First-principles data

At the ωB97X-D3(BJ) level, gaseous CH2FBr (name: bromofluoromethane) shows a hydrogen–carbon–hydrogen angle of 113 °. According to ωB97X-D3(BJ), gaseous CH2ClBr⁺ (doublet, cation of: bromochloromethane) has a hydrogen–carbon–hydrogen angle of 117 °.